Calculated properties

1. NH3-aided breaking of the Si-H bond of SiH3-H by H2O under aqueous conditions, explicit solvation by 3 further H2O, 1 mol dm⁻³ etchant, by an associative mechanism: LC-ωPBE-D3(BJ)/SMD//B3LYP-D4 (remark: this method missed its lab check) G_rel of the reactant complex (RC) at 25 °C, with the infinitely separated reactants set to zero 26.3 kJ mol⁻¹, first transition-state free energy with respect to infinitely separated reactants (silicon–oxygen bond formation and hydrogen transfer, 25 °C) 72.4 kJ mol⁻¹, ΔG(INT1, adduct) at 25 °C relative to separated reactants 67.8 kJ mol⁻¹, ΔG of the second intermediate vs. separated reactants (bond broken, new group bound to the center, 25 °C) 82.0 kJ mol⁻¹, relative Gibbs energy of the post-reaction complex (25 °C, separated reactants as zero) -34.7 kJ mol⁻¹
2. gaseous Co(OAc)3, name: tris(acetato)cobalt: ωB97M-V without VV10//ωB97X-D3(BJ) (remark: not checked against measurements) electronic contribution to the mean static polarizability 17.8 Å³
3. gaseous Ti2(C8H14NO2)2(OiPr)6 in the saturated vapor over solid Ti2(C8H14NO2)2(OiPr)6 (C8H14NO2 has SMILES COCCN=C(C)C=C(C)[O-]), molecular crystal, space group P-1, 1 formula unit per primitive cell, hypothetical packing copied from the Zr analogue: PBE0-D4//rev-vdW-DF2 (remark: the same calculation in rev-vdW-DF2 missed its lab check on differences between like compounds; melting and decomposition are ignored; this method overstates metal-organics' vapor pressures, on average over tenfold; a very soft mode may overstate the entropy and pressure) mole fraction in the saturated vapor at a total pressure of 1 Torr 1.4e-11
4. amorphous In-Ga-Zn-O (In:Ga:Zn = 2:3:1), O atom (bonded to 2 In and 2 Ga; 3.38 Å from the defect) at an O vacancy holding one H (charge -1; as H on metal; the missing O was bonded to 1 In, 1 Ga and 2 Zn; nearest metals Zn at 1.8 Å, Zn at 1.9 Å, Ga at 2.1 Å, In at 2.4 Å and In at 3.4 Å): r2SCAN (remark: such values missed their lab check; a learned potential made the glass; metals trap two of the electrons, and in HSE06 such forms are almost never as stable as charge +1; the sign means little, as η is near 1) ¹⁷O quadrupole coupling constant (C_Q) 2.22 MHz, asymmetry parameter η of the electric field gradient tensor 0.95